DFT results

HSE06 hybrid DFT run on K2NiF4-type Ca₂GeO₄, biaxial ε∥ = +0.75%, (001) plane finished: theoretical band gap = 5.00 eV
HISS run on C18H12N6NiS4 (space group P-1) finished: theoretical band gap = 2.40 eV